DFT results

We ran DFT-PBEsol on randomly distributed Al vacancies in Al3Nb in I4/mmm, no. 139 (3.1 point defects per 100 sites of the D0₂₂ lattice, corresponding to 4% of the aluminum sites) and found that its closest Nb···Nb contact is 3.73 Å, its minimum interatomic distance r_min for Nb-Al pairs is 2.63 Å and its closest Al···Al contact is 2.64 Å.